Calculated properties

DFT-PBEsol run on zinc-blende scandium nitride (space group F4̄3m) finished: transverse wave speed cT in a polycrystalline solid = 3.577 km s⁻¹, θD from elastic constants = 495.0 K; vs measured: ScN (Fm-3m): Debye temperature = 721 K
DFT-PBEsol run on ScSbGa4Al2N8 (space group I-4m2) finished: average DOS within approximately ±0.4 eV of the Fermi level = 0.165 states/eV per atom
RPBE run on tungsten digermanide (space group I4/mmm), at 4.5 gigapascals finished: lowest zone-center optical phonon frequency (negative if imaginary) = 170.1 cm-1
DFT-PBEsol run on Ag₂Cu₃PdSn₂ (space group Pm) finished: calculated band gap = 0.00 eV
DFT-PBEsol run on Sr₂SnTiO₆ (space group Pmm2) finished: conduction-band effective mass = 1.13 m_0
DFT-PBEsol run on rock-salt PbTe (space group Fm-3m), +2.4% biaxial strain in the (111) plane finished: E(ε) − E(0) = 6.936 meV per atom, average in-plane stress (tensile positive) = 1.402 GPa
DFT-PBEsol run on MoNiSi (space group F-43m), on the lattice of NbNiSi finished: elastic modulus C12 = 139.9 GPa, elastic modulus C44 = 47.14 GPa, largest atomic spin magnetic moment = 0.823 μB, Poisson's ratio (Hill) = 0.380, aggregate compressional wave velocity VP = 5.702 km s⁻¹, transverse wave speed cT in a polycrystalline solid = 2.512 km s⁻¹
DFT-PBE run on In₂AlAsSb₂ (space group I4̄m2) (remark: doubtful: it includes the strain energy of another functional's geometry) finished: formation energy = -0.17 eV per atom